Computed values

Compound  Symmetry  System  Functional  Remark  Result
AuCuInSn₃  P3m1  point defect Ga_Sn (site 4 of 6), substitution level 1/18  HSE06  -  substitutional energy -0.07 eV
Be₂HgZn₃Te₆  Cm  point defect S_Te (site 6 of 6), substitution level 1/18  r2SCAN+SOC  doubtful: it includes the strain energy of another functional's geometry  substitutional energy -0.57 eV
In₂GaP₂Sb  Cm  -  PBEsol  -  lowest optical phonon frequency at Γ (imaginary shown as negative) 45.36 cm⁻¹
MgZnSi₂P₄  I-4  point defect Sn_P, substitution level 1/16  PBEsol  doubtful  substitutional energy 2.14 eV
AuZn₅  P2₁/m  -  PBEsol  -  lowest optical phonon frequency at Γ (imaginary shown as negative) 45.90 cm⁻¹
YMn2Ga2C  P4/mmm  neutral Ga vacancy, 24-atom cell, from the pure elements  r2SCAN  -  E_f 1.52 eV
SrMnSi  -  (100)-oriented slab, ca. 10 Å thick, in the ordered crystal's own setting, outermost Sr sites occupied by Ca  PBEsol  -  density of states N(E) averaged over approximately EF ± 0.2 eV 0.682 states/eV per atom; spin polarization near the Fermi level -15.96 %; largest atomic spin magnetic moment 2.372 μ_B
Rb₂OsF₂Cl₄  C2/m  neutral point defect Fᵢ, simulation box of 36 atoms  r2SCAN+D3(BJ)  -  theoretical widest gap in the density of states around EF 0.633 eV; theoretical E_LUMO − E_HOMO 0.000 eV